NaLiNb₂O₆ [R3]
functional: HSE
remark: doubtful: it includes the strain energy of another functional's geometry
mixing energy relative to LiNbO₃ and NaNbO₃ in the R3̄ structure: 9.673 meV per atom